First-principles data

SevenNet-0 (machine-learned potential) gives orthorhombic MgZr₂O₅ (space group Cmcm) a shear modulus (Hill average) of 54.77 GPa, a Young's modulus (Hill average) of 145.0 GPa, a Poisson's ratio (Hill average) of 0.324, a longitudinal speed of sound in a polycrystal of 7.013 km/s, a transverse speed of sound in a polycrystal of 3.581 km/s and an elastic Debye temperature of 496.4 K. RPBE predicts that tetragonal MnFe₂Ni₉ (space group P4/mmm) (+2.25% biaxial strain parallel to (001)) has a net magnetic moment of 1.23 μB/atom. DFT-LDA predicts that hexagonal BiTaTe₄ (space group P-6m2) has a computed band gap of 0.00 eV. HSE03 gives cubic TiOSe (space group F-43m) (lattice parameters set to ZrOSe values) a computed band gap of 0.82 eV. rev-vdW-DF2 gives monoclinic Ge₄SSe₃ (space group Pm) (-1.6% biaxial strain parallel to (001)) an energy relative to the unstrained cell of 4.113 meV/atom and a mean in-plane stress, positive in tension of -1.770 GPa. GGA-PBEsol gives trigonal AlB₃N₂P₂ (space group P3m1) a lattice constant a of 3.030 Å, a lattice constant c of 10.00 Å, a density of 3.119 g/cm³ and a mean distance to the nearest neighbour of 1.791 Å. PBE+D3(BJ) predicts that LuLaTe6 (space group Amm2) (+1.2% uniaxial strain along [100]) has a density of states within about 0.2 eV of the Fermi level of 0.251 states/eV per atom, an energy relative to the unstrained cell of 0.506 meV/atom and a uniaxial stress, positive in tension of 0.490 GPa. GGA-PBEsol predicts that PbCaTiSnO6 (space group F-43m) has a formation energy of -2.32 eV/atom. GGA-PBEsol gives orthorhombic MnSe₂ (space group Pnma) (lattice parameters set to MnS₂ values) a density of states within about 0.4 eV of the Fermi level of 0.665 states/eV per atom and a largest spin moment on one atom of 1.619 μB. Experiment gives unstrained MnSe2 (pyrite, Pa-3) an ordered moment of 5 μB (for Mn). WC predicts that cubic MgZnSc₄O₈ (space group F-43m) has a computed band gap of 3.51 eV. HSE predicts that tetragonal Ge₂HfTiO₆ (space group P4/mmm) (lattice parameters set to Sn₂HfTiO₆ values) has a computed smallest direct gap of 2.762 eV. PBE+U gives Sr2ScFeO5 (space group Ima2) a net magnetic moment of 0.00 μB/atom. r²SCAN gives trigonal HfTaMoC₃ (space group P-3m1) a lattice constant a of 3.179 Å, a lattice constant c of 15.48 Å, a density of 12.05 g/cm³, a mean distance to the nearest neighbour of 2.224 Å, a shortest distance from C to its first shell of neighbours of 2.177 Å and a longest distance from C to its first shell of neighbours of 2.310 Å. GLLB-SC gives trigonal ScGe₂SbSe₅ (space group P3m1) (remark: doubtful) a mean electron effective mass of 0.59 m_e. PET-OMAD-S (machine-learned potential) gives orthorhombic Tl₂TaNbS₅O (space group Pmmm) (under 1 GPa) a volume of 20.5 Å³/atom. AM05 predicts that trigonal TiCo₆Ge₃Si₃ (space group P3m1) has a computed band gap of 0.00 eV. SevenNet-l3i5 (machine-learned potential) gives hexagonal Ru₆PbGe (space group P-6m2) a formation energy of 0.33 eV/atom. WC predicts that monoclinic Ga₅N₂Sb₂As (space group C2) has a computed band gap of 0.00 eV. MACE-MPA-0 (machine-learned potential) gives HgMgSeTe (space group R3m) (remark: without LO-TO splitting) a highest zone-center phonon frequency of 223 cm-1. r²SCAN predicts that tetragonal LiFeP (space group P4/nmm) (+1.5% uniaxial deformation along [001]) (remark: without LO-TO splitting) has a highest zone-center phonon frequency of 419 cm-1. GGA-PBE gives monoclinic Y₂HfTiO₇ (space group Cm) (-1% biaxial strain parallel to (010)) a longest distance from Ti to its first shell of neighbours of 1.925 Å and a strain normal to the (010) plane of 1.342 %. GGA-PBE gives monoclinic Sn₃GeSi₂N₈ (space group Pm) (-2% uniaxial deformation along [001]) a volume of 13.7 Å³/atom. PET-OMat-S (machine-learned potential) predicts that Heusler LaCu₂In (under uniaxial strain of -4.5% in the [111] direction, other dimensions fixed) (remark: without LO-TO splitting) has a highest zone-center phonon frequency of 162 cm-1. GGA-PBEsol predicts that trigonal Ru₃O (space group P-31c) (lattice parameters set to Mo₃O values) has a density of states within about 0.4 eV of the Fermi level of 1.023 states/eV per atom. AM05 predicts that tetragonal Li₂Sn₅ (space group P4/mbm) has a formation energy of -0.23 eV/atom. GGA-PBEsol predicts that TiMoRu6 (space group P-6m2) (+0.8% biaxial strain in the (11-20) plane) has a computed band gap of 0.00 eV. GLLB-SC predicts that Ge2STe (space group Cm) has a mean electron effective mass of 0.24 m_e. MACE-MPA-0 (machine-learned potential) gives rhombohedral Zr₃Ti₄N₇ (space group R3m) (-1.5% uniaxial deformation along [0001]) an energy relative to the unstrained cell of 2.435 meV/atom and a uniaxial stress, positive in tension of -4.834 GPa. GGA-PBEsol predicts that rhombohedral Li₂TaNbO₆ (space group R3) has a computed smallest direct gap of 3.407 eV. PBE+D3(BJ) gives orthorhombic TaWSe₄ (space group Pmmn) (+1% uniaxial deformation along [001]) a longest distance from Se to its first shell of neighbours of 2.598 Å and a mean transverse strain of -0.159 %. GGA-PBE predicts that CdSn2Te3 (space group P-3m1) (on the lattice of CdGe2Te3) (remark: doubtful) has a density of states within about 0.2 eV of the Fermi level of 0.176 states/eV per atom. rVV10 predicts that GaAlBN3 (space group P-3m1) has a formation energy of -0.22 eV/atom.